With r2SCAN+rVV10, we obtain for a Cl atom (in Cl2H2O2W; bonded to W) of the adsorbed product of the step O-WCl3(OH)* + H2O → O-WCl2(OH)2* + HCl (earlier: WCl5 binds at O-H and loses Cl as HCl, then H2O replaces the grafted group's Cl with OH, releasing HCl) on (101) surface of α-cristobalite SiO2 with a single-silanol density of 4.9 nm⁻² (surface concentration Γ = 0.61 nm⁻²) (remark: the product may have lower forms) a d_Cl-W of 2.26 Å and a z − z(top heavy atom of the adsorbate-free surface) of 2.5 Å. Calculations on a Cl atom (bonded to W) of intact adsorbed WCl5 on clean Al(111) (surface concentration Γ = 0.91 nm⁻²) with r2SCAN+rVV10 (remark: may be in another magnetic state) yield a d_Cl-W of 2.36 Å and a z − z(top heavy atom of the adsorbate-free surface) of 4.6 Å. With r2SCAN+rVV10, we obtain for a Cl atom (in Cl2OW; bonded to W) of reacted WOCl4 (split into Cl2OW (on Al and O) and 2 × Cl (on Al)) on bare α-Al2O3 (0001) substrate (surface concentration Γ = 0.73 nm⁻²) (remark: other products may be lower) a d_Cl-W of 2.24 Å and a z − z(top heavy atom of the adsorbate-free surface) of 4.1 Å.